Within HSE, CdZrCu4 (space group F-43m, #216) is found to have a density of states within about 0.2 eV of the Fermi energy of 0.122 states/eV per atom. GaAlPSb (space group P2/m) was studied in AM05 (remark: doubtful: it includes the strain energy of another functional's geometry), where its formation energy per atom equals -0.01 eV per atom. Within LDA, MnIn2S2Se2 (space group C2, #5) (spins up-up-down) is found to have a net magnetization of 0.24 μ_B/atom. PtPdAgIn (space group Pmmm, #47) was studied in optB86b-vdW, where its density of states within about 0.2 eV of the Fermi energy equals 0.209 states/eV per atom. TaW5Mo (space group Fmm2) was studied in GAM, where its theoretical band gap equals 0.00 eV. Within TM, C6H8In2O4 (space group P-1, #2) (remark: doubtful) is found to have a hole conductivity effective mass (directional harmonic mean) of 1.599 m₀. Within PET-OMat-S+D3(BJ) (machine-learned potential), Bi3SbSeTe5 (space group R3m, #160) is found to have a C44 of 23.27 GPa and a ν_H of 0.290. Na3NbS2Se2 (space group Cmm2, #35) (on the lattice of Ag3NbS2Se2) was studied in HSE, where its theoretical band gap equals 3.26 eV. Within WC, Zr2TaC2 (space group C2/c, #15) (remark: doubtful: it includes the strain energy of another functional's geometry) is found to have a formation energy per atom of -0.82 eV per atom. Within HSE12, Ni5Al7 (space group Amm2, #38) is found to have a theoretical band gap of 0.00 eV. Within LDA, CdCuZn2Se4 (space group I-42m, #121) is found to have a cell volume per atom of 22.2 Å³/atom. Within PBEsol+SOC, Ni5Si (space group Cmmm) (spins alternating (100) planes) is found to have a density of states within about 0.4 eV of the Fermi energy of 1.212 states/eV per atom and a maximum spin magnetic moment on a single atom of 0.000 μ_B. Within vdW-DF2, CoNi2Ge4 (space group R-3m, #166) is found to have a density of states within about 0.2 eV of the Fermi energy of 0.411 states/eV per atom. Within PET-OMat-S (machine-learned potential), Ce3Ni2B2N3 (space group I4/mmm, #139) (-0.5% biaxial strain in the (001) plane) is found to have an energy relative to the unstrained structure of 0.598 meV atom⁻¹ and an average in-plane stress (tensile positive) of -1.501 GPa. ZrAgGa (space group P63/mmc, #194) (on the lattice of ZrCuGa) was studied in HISS+SOC, where its theoretical band gap equals 0.00 eV. SnBiSe3 (space group R-3, #148) was studied in optPBE-vdW, where its cell volume per atom equals 31.1 Å³/atom. B19 MoRh (+2% biaxial strain in the (100) plane) was studied in r²SCAN, where its longest center-to-vertex distance in the Mo coordination polyhedron equals 2.847 Å and its out-of-plane strain ε_⊥ for the (100) orientation equals -1.344 %. Within GGA-PBEsol, ordered TaPtS3Te0.5Se0.5 (space group Cm, #8) is found to have an average nearest-neighbor distance at the 5-coordinate Ta site of 2.482 Å. IrRh7 (space group Fm-3m, #225) was studied in GFN1-xTB (tight binding), where its polycrystalline longitudinal sound velocity equals 4.886 km s⁻¹, its transverse wave speed c_T in a polycrystalline solid equals 2.611 km s⁻¹ and its Debye temperature derived from elastic moduli equals 357.6 K. chalcopyrite CuGaSe2 (+1.6% biaxial strain in the (110) plane, other dimensions held) was studied in HSE, where its onset of the high-absorption region (α ≥ 10/μm) equals 2.634 eV, its reflectance (589 nm) equals 24.37 %, its n at 589 nm equals 2.938, its extinction coefficient k at 589 nm equals 0.173, its n at 193 nm equals 2.377 and its extinction coefficient k at 193 nm equals 1.673. When unstrained CuGaSe2 (I-42d) is measured, the refractive index is 2.97 (single crystal, at 810 nm). Within vdW-DF-C09, Ge3SeTe2 (space group P3m1, #156) is found to have a polycrystalline shear modulus in the Voigt-Reuss-Hill approximation of 35.07 GPa, a Hill-averaged Young's modulus of 86.41 GPa, a C11 of 114.7 GPa, a C12 of 29.41 GPa and a C13 of 35.06 GPa. Within HSE, BaSr2Ti3O9 (space group P-3m1, #164) (+1.6% uniaxial strain along [11-20]) is found to have a theoretical band gap of 3.19 eV. Mn2MoN (space group R-3m, #166) was studied in GGA-PBEsol (remark: not the ground state), where its volumetric mass density equals 8.501 g/cm³, its average nearest-neighbor distance equals 2.122 Å, its lattice constant a equals 2.737 Å, its c-axis length equals 19.86 Å and its shortest interatomic distance involving Mo equals 2.720 Å. Within HSEsol, InTe2 (space group P-3m1, #164) (-1% biaxial strain in the (10-10) plane) is found to have a density of states within about 0.2 eV of the Fermi energy of 0.482 states/eV per atom and a mean magnitude of the group velocity on the Fermi surface of 8.561 10⁵ m/s.